Compound  Symmetry  Case  observed  Theory  Result
Cl8S2Sb2Zn3  C2/m, no. 12  -  -  PET-MAD-S 1.6 (machine-learned potential)  shear modulus (VRH average) 13.81 GPa; Young's modulus (Voigt–Reuss–Hill average) 34.98 GPa; Poisson's ratio ν_H in the Hill approximation 0.266; polycrystalline longitudinal sound velocity 3.472 km s⁻¹; aggregate shear-wave velocity V_S 1.960 km s⁻¹; θ_D^el 224.3 K
α-quartz SiO2  P3221  -  -  GGA-PBEsol  total-energy difference E − E_Imma -5.00 meV/atom
MgS4Sc2 thiospinel  -  -  a = 10.63 Å (spinel)  GGA-PBEsol  mass density 2.716 g/cm³; average nearest-neighbor distance 2.474 Å; a-axis lattice constant 10.58 Å; mean Sc-site bond distance (CN = 6) 2.565 Å
Fe3NiPt  P4mm, no. 99  +2.4% uniaxial strain along [001]  -  GGA-PBEsol  a-axis lattice constant 2.632 Å; cell length c 17.45 Å; mass density 11.58 g/cm³; average nearest-neighbor distance 2.506 Å; shortest bond length from Pt to its first coordination sphere 2.632 Å; distance from Pt to its farthest first-shell neighbor 2.675 Å